compound & case & functional & remark & theoretical electronic gap of the thin slab model with its surface states prior to the reaction step [eV] & highest occupied level of the slab relative to the vacuum level before the reaction [eV] & slab LUMO energy relative to vacuum before the reaction step [eV] & theoretical band gap of the thin slab after the reaction step (surface states included, any gas-phase product removed) [eV] & energy of the slab's highest occupied state with respect to vacuum after reaction and desorption of any gaseous byproduct [eV] & lowest unoccupied orbital energy of the slab on the vacuum scale after the step, once any gaseous product has left [eV] \\
\hline
α-cristobalite SiO2(101) surface with 4.9 NH2/nm² & reaction N-H* + SiCl4 → N-SiCl3* + HCl (first ligand exchange), calculated in a cell of 1.63 square nanometers & HSE06-D3(BJ)//r²SCAN+rVV10 & the surface is metastable, as it has a lower form & 6.01 & -6.71 & -0.71 & 6.00 & -7.07 & -1.07 \\